Calculated properties

With r2SCAN+D3(BJ), we obtain for As at the Se position (As_Se) in ordered PtS1.6Se0.4 (space group P-3m1) (site fraction 1/6) a substitution energy of 0.63 eV.
Calculations on Al at the Ga position (Al_Ga) (site 3 of 4) in ordered GaP0.5As0.5 (space group P1) (biaxially strained by +2% in the (010) plane ({110} in cubic notation), substituted fraction 1/16) with GGA-PBEsol (remark: doubtful) yield a substitution energy of -0.28 eV.
With HSE, we obtain for Cl at the S position (Cl_S) in ordered CuAlS0.5Te1.5 (space group C2) (site fraction 1/4) (remark: doubtful: it includes the strain energy of another functional's geometry) a substitution energy of 1.95 eV.
With vdW-DF3-opt2, we obtain for Li at the Ag position (Li_Ag) in SrAgZn2In (space group C2) (site fraction 1/5) a substitution energy of 0.20 eV.
With GGA-PBEsol, we obtain for Rb at the Ba position (Rb_Ba) in Na3Ba3SbBi2 (space group P31m) (site fraction 1/9) a substitution energy of 1.69 eV.
Calculations on Ca substituting for Mg in Mg2Si (space group Fm-3m) (1 in 16) with PET-OMAD-S (machine-learned potential) yield a substitution energy of -0.23 eV.
With GGA-PBEsol, we obtain for Y at the La position (Y_La) in La2Cu2O5 (space group Pbam) (site fraction 1/8) a substitution energy of 0.12 eV.
With GGA-PBEsol, we obtain for As at the Sb position (As_Sb) in AgCuSb (space group P4/nmm) (site fraction 1/8) a substitution energy of 0.17 eV.
Calculations on Ge at the Sn position (Ge_Sn) in HfZrSn (space group P4/nmm) (site fraction 1/8) with GGA-PBEsol yield a substitution energy of -0.55 eV.
With r²SCAN, we obtain for Ni at the Mg position (Ni_Mg) in magnesium dioxide (space group Pa-3) (site fraction 1/16) a substitution energy of 3.48 eV.
Calculations on Pb at the In position (Pb_In) in MgLaZn2In (space group I-4m2) (site fraction 1/5) with GGA-PBEsol yield a substitution energy of 0.07 eV.
Calculations on Si substituting for Bi in ScBi2AlO6 (space group P21/c) (1 in 8) with r²SCAN (remark: doubtful) yield a substitution energy of -2.20 eV.
Calculations on Rh at the Mg position (Rh_Mg) in chalcopyrite magnesium germanium diphosphide (site fraction 1/8) with LDA (remark: doubtful: it includes the strain energy of another functional's geometry) yield a substitution energy of 1.09 eV.
Calculations on Si at the C position (Si_C) (next to 6 Ti) in Ti3NbC2N2 (space group R3m) (site fraction 1/8) with SevenNet-l3i5 (machine-learned potential) yield a substitution energy of 2.81 eV.
With GGA-PBEsol, we obtain for Pd at the Rh position (Pd_Rh) in MnRhCoGe (space group F-43m) (site fraction 1/8) a substitution energy of 0.61 eV.
With r²SCAN, we obtain for Te at the Se position (Te_Se) (site 1 of 2) in Y8C3NSe4 (space group R-3m) (site fraction 1/8) a substitution energy of 1.61 eV.